Computed values

1. LaO7Ta2Tl (P4/mmm): SevenNet-l3i5 (machine-learned potential) (remark: without LO-TO splitting) top optical phonon 869 cm⁻¹
2. N5Nb3Ta2 (P-6m2), (0001)-plane biaxial strain: +2.4%, cell clamped out of plane: DFT (PBEsol) (remark: doubtful) density of states within about 0.2 eV of the Fermi level 0.093 states/eV per atom
3. CdSiCS (P3m1), -0.5% uniaxial strain along [0001]: GW (G₀W₀@PBEsol) theoretical band gap 1.53 eV
4. CuGaS2 (copper gallium sulfide) (Fdd2): HSEsol theoretical band gap 2.10 eV [measured: CuGaS2 (chalcopyrite, I-42d): band gap 2.5 eV (298 K)]
5. TiCo2Ag (P4/mmm): MACE-MPA-0 (machine-learned potential) elastic constant C44 121.2 GPa, Poisson's ratio (Hill average) 0.308, longitudinal speed of sound in a polycrystal 5.643 km/s, transverse speed of sound in a polycrystal 2.969 km/s, elastic Debye temperature 417.3 K
6. SSeTi (P3m1): optB88-vdW energy of formation -1.35 eV per atom
7. MgSe2Sn (R-3m): DFT (PBEsol) volume 23.6 Å³ per atom
8. SeTe3Zn4 (P3m1): WC theoretical band gap 0.48 eV
9. GaBO3 (gallium borate) (R-3c), with the lattice vectors of AlBO3: DFT (PBEsol) lowest optical phonon at the zone centre (negative if imaginary) 222.3 cm⁻¹, mean electronic relative permittivity 3.620, long-wavelength refractive index (mean over directions) 1.903, birefringence (extraordinary less ordinary index) -0.095
10. B3Ga3N4Sb2 (P3m1): PBE+rVV10L density of states within about 0.4 eV of the Fermi level 0.194 states/eV per atom
11. BiCl2PSn2, two-dimensional (2D) nanosheet: DFT (r2SCAN) energy of formation -0.37 eV per atom
12. In2O3 (indium oxide) (C2/m): DFT (PBEsol) (remark: doubtful) hole mass (harmonic mean over directions) 3.322 m_e